First-principles data

* abstraction VOCl3(g) + H(g) → VOCl2(g) + HCl(g): ωB97X-D3(BJ) q_V (Hirshfeld, product 1) 0.57 e, length of the new hydrogen–chlorine bond in the second reaction product 1.28 Å, MBO(H–Cl) for the new bond in the second product 0.99